Simulation summary

crystal; space group; method; remark; energy of mixing from Co3CuAl3 and Ir3CuAl3 in the R3m structure [meV/atom]
monoclinic CoIr5Cu2Al6; Pm; r2SCAN; doubtful; -2.996